[r2SCAN] Pd5InGe (space group P4/mmm): density = 10.58 g/cm³, energy above competing phases = -13 meV/atom, cohesive energy = 4.34 eV/atom, states at Fermi level = 0.28 per eV per atom
[r2SCAN] face-centered cubic Tb: density = 8.28 g/cm³, states at Fermi level = 1.256 per eV per atom [measured: Tb (hexagonal, P63/mmc): density = 8.23 g/cm³ (298 K)]